Calculated properties

GGA-PBEsol predicts that the (11-20) facet of trigonal Y2O2S (5.6 Å thick) has an ionisation energy of 4.20 eV. WC gives the (100) surface of Ga5P2As3 (Imm2) (5.9 Å film) an ionisation energy of 5.12 eV.